Compound & Symmetry & Case & Functional & Remark & Defect formation energy [eV] \\
\hline
trigonal TiZr$_2$Ba$_3$O$_9$ & P$\bar{3}$m1, No. 164 & neutral oxygen vacancy (V$_\text{O}$) (next to 2 Zr), 30-atom supercell, referenced to the pure elements & r2SCAN+D3(BJ) & - & 6.87 \\
monoclinic Ti$_8$C$_4$O$_3$ & C2/m, No. 12 & neutral native carbon interstitial (C$_\text{i}$), 30-atom supercell, referenced to the pure elements & PBEsol & - & -1.56 \\
tetragonal GaZn$_3$Pt$_4$Ca$_2$ & P$\bar{4}$m2, No. 115 & neutral platinum vacancy (V$_\text{Pt}$) (site 2 of 3), 30-atom supercell, referenced to the pure elements & HSE06 & doubtful: it includes the strain energy of another functional's geometry & 1.64 \\
cubic InNaGe & F$\bar{4}$3m, No. 216 & neutral germanium vacancy (V$_\text{Ge}$), 24-atom supercell, referenced to the pure elements & HSE06 & doubtful: it includes the strain energy of another functional's geometry & 0.72 \\